DFT results

| crystal | space group | system | functional | remark | result |
|---|---|---|---|---|---|
| [NiCl₂(H₂O)₄]⁺/⁰ couple in water | - | - | ωB97M-V/SMD//B3LYP-D4 with 12 explicit outer waters | the method's mean absolute error on like measurements is 0.19 V | E° vs SHE 2.46 V |
| Pca2₁ ZrO₂ with 6.25% La on cation sites and compensating vacancies on 1.56% of O sites, dopants filling adjacent cation planes perpendicular to the b axis in turn | - | polarization flipped uniformly in a stress-free Zr₃₀La₂O₆₃ cell, polar layers and nonpolar spacers trading roles | r2SCAN+rVV10 | this method missed its lab check; real films switch at far lower fields | Ec,int from the path's maximum slope, forward direction 10.4 MV/cm; intrinsic coercive field from the maximum slope of the switching path, backward 7.9 MV/cm |
| bare monoclinic HfO2(-111) | - | band of the C-H stretch of CH3 bonded to N (the highest in wavenumber of 3 such; one mode per cell) at the reacting site after the step SiMe3(NMe2) → SiMe3* + NMe2*, 1.3 nm² cell | DFT (PBEsol) | the product may have lower forms | average length of the stretching bonds 1.098 Å |
| β-Si3N4(0001) with 6.0 F and 6.0 NH per nm² | - | recoil ejection of NH from the surface, kick 50° from the outward normal at a random open azimuth to the group NH as a whole, which has 2 N-Si bonds to the surface and whose N lies 1.32 Å below the highest atom, 1.50 nm² cell at 0 K | r2SCAN molecular dynamics | not checked against measurements; the threshold for a recoil of one of its atoms alone could be quite different | threshold recoil energy 11.4 eV; threshold recoil energy divided by the unrelaxed removal energy 1.50 |
| gas-phase dissociative ionization e⁻ + Ru(NMe2)3 → Ru(NMe2)2⁺ + NMe2 + 2 e⁻ | - | - | r2SCAN-D4//ωB97X-D3(BJ) | not checked against measurements | thermochemical threshold Eth(0 K) 9.17 eV |
| gas-phase reaction NbF3 → NbF2 + F | - | - | a collision-limit estimate on PBE0-D3(BJ) | not checked against measurements; a ground state's spin is unsure | maximum possible log10 k∞ at 200 °C, k∞ in s⁻¹ -43.5; maximum possible log10 k∞ at 300 °C, k∞ in s⁻¹ -33.1; maximum possible log10 k∞ at 400 °C, k∞ in s⁻¹ -25.8 |
| the reactant complex of the gas-phase reaction MoCl5 + Si(OOH)(OSiH3)3 → Mo(OOSi(OSiH3)3)Cl4 + HCl | - | doublet; second reactant: a molecular model of a hydroperoxide; surface modeled: silica | ωB97X-D3(BJ) | - | r_Mo–Cl (bond cleaved in the reaction) 2.35 Å; MBO of the Mo–Cl bond that breaks in the reaction 0.98; r_H–O (bond cleaved in the reaction) 0.98 Å; MBO of the H–O bond that breaks in the reaction 0.90; molybdenum–oxygen distance for the bond that the reaction forms 3.16 Å; MBO of the Mo–O bond that forms in the reaction 0.03 |
| bixbyite In2O3 | Ia-3 | Li on In's site, on the In site with 6 O neighbours at a mean 2.19 Å, net spin 1 μB at charge +1 and 0 μB at charge 0 | hybrid DFT (HSE06) | the same atoms are lower as another defect; such values missed their lab check | emission FWHM at 0 K for electron capture in charge state +1 0.47 eV |
| copper (Cu) | #225 | zirconium replacing copper at the 60-degree (1/2)⟨110⟩ dislocation, 1/2⟨110⟩(111) slip system, dislocation line along ⟨110⟩, one defect every 7.6 Å along the dislocation | DFT (PBEsol) | - | nearest-neighbor distance of Zr in the bulk 2.57 Å; Löwdin atomic charge on Zr (bulk) -0.60 e |
| Bi_S point defect in suspended monolayer 1T-SnS₂ | - | - | rev-vdW-DF2 | a lower bound, as the guest's own compounds aren't counted; not checked against measurements | Sn-rich formation energy for charge state q = 0, with bismuth supplied from solid Bi 1.53 eV; S-rich formation energy for charge state q = 0, with bismuth supplied from solid Bi 2.08 eV |
| amorphous form of InGaZnO₄ | - | O atom (of a hydroxyl; neighbours Zn at 2.06 Å (which has 4 O), Zn at 2.07 Å (4 O), In at 2.24 Å (6 O); H at 0.969 Å; 0.97 Å from the defect) at interstitial H (charge -1; as a hydroxyl; nearest metals Zn at 2.6 Å, Zn at 2.7 Å, In at 2.7 Å, In at 2.9 Å and Zn at 3.4 Å) | HSE06 on r2SCAN geometries | such values missed their lab check; a learned potential made the glass; it may ionize in a larger cell; metals trap two of the electrons, and in HSE06 such forms are almost never as stable as charge +1 | ¹⁷O QCC (C_Q) -6.16 MHz; electric field gradient asymmetry parameter 0.28 |
| non-crystalline In–Ga–Zn oxide with [In]:[Ga]:[Zn] = 1:2:1 | - | O atom (bonded to 1 In and 2 Ga; 2.43 Å from the defect) at interstitial H (charge -1; as H on metal; nearest metals Zn at 1.5 Å, Ga at 2.1 Å, In at 3.3 Å, Zn at 3.4 Å and Ga at 3.5 Å) | LAK on r2SCAN geometries | such values missed their lab check; a learned potential made the glass; usually not the lowest form at this charge; includes a lasting rearrangement of the glass | ¹⁷O QCC (C_Q) 5.29 MHz |
| Mo(C6H6)2 adsorbed on W(110), with half a layer of O in threefold hollows (2×1) | - | coverage 0.88 per nm², intact | r2SCAN+rVV10 | - | shortest nonbonded H···W distance between adsorbate H and surface W 2.76 Å |
| the gas-phase oxidative addition MoCp2 + SiH2Cl2 → MoH(SiHCl2)Cp2 | - | - | PBE0-D3(BJ)//ωB97X-D3(BJ) | the same calculation in ωB97M-V missed its lab check on transition metals' reaction enthalpies | heat of reaction ΔH at 298 K -186.5 kJ/mol |
| rutile TiO₂ with 1 Ti replaced by Al and 1 O by F in a supercell of 8 formula units | - | film orientation: (101), in-plane lattice: clamped to RuO₂, space group: P1, configuration: lowest in energy found | HSE06 on r2SCAN+rVV10 geometries | not checked against measurements; for one orientation of the dopants | calculated VBM–CBM gap 3.7 eV |
| gas-phase ligand exchange Pt(CH3)2(cod) + Si2H6 → PtH(CH3)(cod) + CH3SiH2SiH3 | - | cod: 1,5-cyclooctadiene | ωB97X-D3(BJ) | - | d(Pt-C) for the reacting bond of reactant 1 2.06 Å; Mayer bond order in reactant 1 of the Pt–C bond involved in the reaction 0.93; q(Pt) (Hirshfeld, reactant 1) 0.36 e; internuclear distance of the reacting Si–H bond in the second reactant 1.49 Å; BO_Mayer(Si–H) of the reacting bond in reactant 2 0.95; q_Hirshfeld(Si) at the reaction site in reactant 2 0.2 e |
| an O vacancy in amorphous Ga-Zn oxide (Ga:Zn = 1:5) | - | 150-atom sample no. 2, Fermi level at the conduction band minimum, against ½O2 | HSE06 (relaxed in HSE06) | a learned potential made the glass; not checked against measurements | combined formation (lowest) and long-range migration energy, E_f + Eb, in the +2 charge state 4.46 eV |
| Si vacancy on Ni/Si-terminated fluorite NiSi2(331) | - | unreconstructed surface, lowest-energy termination | PBEsol + transition-state theory with r2SCAN vibrations | the same calculation in r2SCAN missed its lab check on pure metals' adatoms; which defect holds an off-stoichiometry is unsure; this ideal face wouldn't be stable in equilibrium | log10 of the mass-transfer surface diffusivity δs·Ds in cm^3/s along [-110] at 100 °C, stoichiometric composition -37.7; log10 of the mass-transfer surface diffusivity δs·Ds in cm^3/s along [-110] at 300 °C, stoichiometric composition -27.6; log10 of the mass-transfer surface diffusivity δs·Ds in cm^3/s along [-110] at 400 °C, stoichiometric composition -24.8 |
| corundum (aluminium oxide) | - | nitrogen-carbon pair (N_O–C_Al), charge -2, C1 symmetry, local vibrational mode: the only one, mainly a stretch of C-N | HSE06 at r2SCAN's lattice | its lab check passed, but had no case like this | mode frequency (harmonic) 1853 cm-1 |
| isolated W atom on a suspended pristine 1H-MoSe₂ monolayer | - | saddle-point geometry for through-sheet diffusion | r2SCAN+rVV10 | the top is a crossing of two electronic states | E_def of the sheet 0.78 eV |
| Au substituting for W in amorphous W₂N | - | site-averaged | DFT (r2SCAN) | not checked against measurements; a learned potential made the glass | E_sub (vs. bulk Au and bulk W) 0.71 eV |
| gas-phase dissociation AlCl2(NHMe)⁺ → AlCl(NHMe) + Cl⁺ | - | - | ωB97M-V//ωB97X-D3(BJ) | not checked against measurements | energy of dissociation at 0 K 9.20 eV |
| H₃O⁺-promoted hydrolysis of the Si–N bond of the Si3N4 model cluster Si(NH₂)F₂-NHSiH₃ in water | - | 3 added explicit waters, c(etchant) = 1 mol/L, associative path instead of the lowest path located | r2SCAN-D4/SMD//B3LYP-D4 | this method missed its lab check; ωB97M-V's Si-N barriers are far below those from measured etch rates | Δ‡G at 25 °C (greatest increase from the reactants or any preceding local minimum) 39.4 kJ/mol |
| intermediate in the gas-phase formation of CoH(CO)₃ and AlH₂(CH₂CHCH₂) from Co(CH₂CHCH₂)(CO)₃ and AlH₃ via ligand exchange | - | spin singlet, new bonds made and old ones not yet broken, off-path | ωB97X-D3(BJ) (ωB97X-V for some structures) | - | S_rel (298 K, 1 bar, separated reactants as zero) -145.9 J/(mol K) |
| NO* → N* + O* on Ru(10-15) | - | - | RPBE//rev-vdW-DF2 | - | activation energy from the adsorbed reactant 0.04 eV |
| RhAl | Pm-3m | randomly placed interstitial N atoms, 6.1 per 100 lattice sites | DFT (PBEsol) | a cell changed shape, which a film might not allow; not fully relaxed | closest N···N contact 2.63 Å; minimum N–Al nearest-neighbor distance 1.79 Å; minimum N–Rh nearest-neighbor distance 2.01 Å; closest Al···Al contact 2.68 Å; minimum Al–Rh nearest-neighbor distance 2.35 Å; closest Rh···Rh contact 2.67 Å |
| OH/H₂O-terminated AlN(0001) (3:1, one adsorbate on each top Al atom) | - | surface O atom (bonded to 2 H and Al; donating an H bond to Cl, donating an H bond to O; 0.1 Å below the adsorbate-free surface's top heavy atom) beside reacted HfCl4 (split into Cl3Hf (on O) and Cl (with no bond to the surface)), at a coverage of 1.00/nm² | PBEsol ΔSCF on r2SCAN+rVV10 geometries | its lab check passed, but had no case like this; the slab has an unscreened polarization field; the surface is metastable, as it has a lower form; the slab's own field lowers the top's lines by roughly 0.55 eV against the substrate's; other products may be lower | O 1s XPS peak position on a binding-energy scale zeroed at the adsorbate-free surface's vacuum level and calibrated with one measured line 537.04 eV |
| the Mo vacancy on bcc Mo(110) | - | ideal cut | RPBE | not checked against measurements | energy of formation, E_f, measured from the bulk 1.35 eV |
| Rh | Fm-3m | Ar migration by the interstitial mechanism | RPBE + harmonic transition-state theory on rescaled r2SCAN geometries and vibrations | not checked against measurements; the small cell strains the interstitial, raising its energy; the small cell strains the saddle, raising its energy; most of the impurity would be trapped at vacancies, so a measured diffusivity would be lower | common logarithm of the diffusion constant in m² s⁻¹ at 100 °C -13.3; common logarithm of the diffusion constant in m² s⁻¹ at 400 °C -10.2; common logarithm of the diffusion constant in m² s⁻¹ at 800 °C -8.8; Arrhenius activation energy Ea of diffusion at 400 °C 0.51 eV; log₁₀[D₀/(m² s⁻¹)] at 400 °C -6.4 |
| single N atom inserted into amorphous W₂N | - | in one cell, at the highest saddle of the easiest endless path, with nearby atoms W 1.96, W 2.00, W 2.25, W 2.30, W 2.33 Å away | DFT (r2SCAN) | a learned potential made the glass | imaginary vibrational frequency of N in the fixed host (lowest of three modes) 99 cm⁻¹; N vibrational frequency (host atoms fixed, middle of three modes) 328 cm-1; highest of the three N vibrational frequencies with host atoms fixed 815 cm-1 |
| Hf_Ga point defect close to the interface of amorphous Al₂O₃ on amorphous InGa₃Zn₂O₈ | - | d_int = 2.2 Å (in a-InGa₃Zn₂O₈, from interface #1) | hybrid DFT (HSE06) | one site in one model; shallow levels aren't counted | most stable charge state over the full EF range of the a-InGa₃Zn₂O₈ bandgap 1 e |
| bilayer van der Waals heterostructure of PtSe₂ on HfS₂ in the antiparallel AbC BaC configuration | - | atomic planes listed from the bottom, A/B/C for anions, layers strained to share one in-plane unit cell | optB86b-vdW | not checked against measurements | electrostatic potential jump from the vacuum below to the vacuum above -114.9 mV; interlayer shear mode of rigid layers 11.5 cm-1; rigid-layer compressional mode frequency 26.1 cm-1 |